| crystal | space group | case | theory | remark | result |
|---|---|---|---|---|---|
| monoclinic HgZn₅Te₆ | Cm | (100) plane strained biaxially by -3% | MS2 | - | harmonic average of the effective mass of holes over crystal directions 0.196 m₀ |
| monoclinic MgZn₂O₃ | Cm | using the CdZn₂O₃ cell parameters | PBEsol | doubtful | harmonic average of the effective mass of holes over crystal directions 0.638 m₀ |
| rhombohedral RuFe₃C₄ | R3 | - | PBE | doubtful: the gap is so narrow that the bands may be inverted | harmonic average of the effective mass of holes over crystal directions 1.525 m₀ |
| monoclinic ordered Sn₀.₅Si₀.₅O₂ | P2 | +1.5% strain applied along the [010] axis | PBEsol | doubtful | harmonic average of the effective mass of holes over crystal directions 4.870 m₀ |
| monoclinic Bi₂Sb₄SeTe₈ | Cm | - | r²SCAN+D3(BJ) | - | harmonic average of the effective mass of holes over crystal directions 0.154 m₀ |
| orthorhombic LaHfNO₂ | Pmma | under an applied pressure of 12 GPa | revTPSS | - | harmonic average of the effective mass of holes over crystal directions 0.556 m₀ |
| CdMnSSe | Cm | - | PBEsol | - | harmonic average of the effective mass of holes over crystal directions 1.122 m₀; largest atomic spin magnetic moment 4.100 Bohr magnetons |
| tetragonal Zn₄HfSiO₈ | I4̄ | - | PBEsol | doubtful | harmonic average of the effective mass of holes over crystal directions 3.537 m₀ |